PBEsol run on tetragonal HfRb2IBr5 [I4mm], shear strain of +0.75% between the [110] and [001] directions finished: E(ε) − E(0) = 0.048 meV per atom, τ_shear = 0.059 GPa
r2SCAN run on tetragonal LiFe5 [P4/mmm] finished: calculated bandgap = 0.00 eV
MACE-MPA-0 (machine-learned potential) run on In2SnI4 [C2/m] finished: V/N = 46.6 Å^3/atom
MS1 run on ScRhGa5 [P4/mmm] finished: calculated bandgap = 0.00 eV
LDA run on tetragonal PtCaSi [P4/nmm] finished: density of states within about 0.2 eV of the Fermi energy = 0.558 states/eV per atom
r2SCAN+SOC run on trigonal Zr2O [P-3m1] finished: density of states within about 0.2 eV of the Fermi energy = 0.296 states/eV per atom
PET-OMAD-S (machine-learned potential) run on orthorhombic ordered Mg0.75Zn0.25O [Pmmm], -1.2% (001) biaxial strain finished: lattice thermal conductivity (κxx + κyy + κzz)/3 at 300 K = 19.30 W/m-K, average κL at 300 K (isotopically pure) = 20.05 W/m-K
vdW-DF-cx run on Ta3Ir2In3 [P-62m] (remark: doubtful: it includes the strain energy of another functional's geometry) finished: formation enthalpy = -0.18 eV/atom